Calculated properties

According to DD-r²SCANH with spin-orbit coupling, Ga₄CaO₇ (C2/c) has a computed band gap of 6.17 eV. According to HSE06, BiY₃Ba₈Sb₄O₂₄ (Pm3̄m) has a computed band gap of 4.30 eV. According to r2SCAN, YMg2Si2 (P-3m1) has a computed band gap of 0.00 eV. According to HSE06, In₂CaSe₄ (Fddd) has a computed band gap of 2.46 eV. According to r²SCAN+rVV10, InBa (Cmcm) has a computed band gap of 0.00 eV. At the r2SCAN level, ordered ScMg₁.₅Hg₁.₅ (P6₃/mcm) shows a computed band gap of 0.00 eV. According to r²SCANh, W₂₃NiN₄₈ (P1) has a computed band gap of 0.65 eV. According to r²SCAN+rVV10, La₃O₃Se (C2/m) has a computed band gap of 0.00 eV.